Calculated properties

At the SevenNet-l3i5 (machine-learned potential) level, Hg₄SSeTe₂ (P3m1) shows an energy of formation of -0.14 eV/atom.
According to DFT-PBEsol, CaAgSiGe₂ (I4mm) has an energy of formation of -0.27 eV/atom.
According to RPA@r2SCAN, Zr₂V₃Al (R3̄m) has an energy of formation of -0.13 eV/atom.
At the r2SCAN+SOC level, Mo₃N (P6₃22) shows an energy of formation of -0.21 eV/atom.